Simulation summary

When the point defect V_Sr× in SrCu₄As₂ (space group P4₂/mnm) (28-atom host supercell) is calculated with r²SCAN+SOC, the N(E) within ~0.4 eV of EF is 0.291 states/eV per atom.
We ran hybrid DFT (HSE06) on B2 ScAu and found that its N(E) within ~0.4 eV of EF is 0.504 states/eV per atom.
When Ta substituting for Ti in Ti4Ir7Si6 (space group Im-3m) (1 in 8) is calculated with DFT (LDA), the N(E) within ~0.4 eV of EF is 0.774 states/eV per atom.
When a neutral B interstitial in WCr3 (space group P4/mmm) (32-atom cell) is calculated with DFT-PBEsol, the N(E) within ~0.4 eV of EF is 0.766 states/eV per atom, the cell spin magnetic moment is 0.000 μB and the largest local spin magnetic moment μ_spin is 0.000 μB.
We ran r²SCAN+SOC on the point defect Ga_Si (9-fold site) in ScRh₃Si₇ (space group R3̄c) (1 out of 28) and found that its N(E) within ~0.4 eV of EF is 0.096 states/eV per atom.
We ran DFT-PBEsol on the point defect Cᵢ× in Y₅AgCu₂ (space group I4/mcm) (32-atom host supercell) and found that its N(E) within ~0.4 eV of EF is 1.100 states/eV per atom.
We ran DFT (r2SCAN) on the point defect Pb_Ti (next to 6 N) in Ti₅Al₂CN₂ (space group R3̄m) (1 out of 20) and found that its N(E) within ~0.4 eV of EF is 0.431 states/eV per atom.
When MoPtNi₄ (space group F4̄3m) is calculated with DFT (LDA), the N(E) within ~0.4 eV of EF is 1.005 states/eV per atom.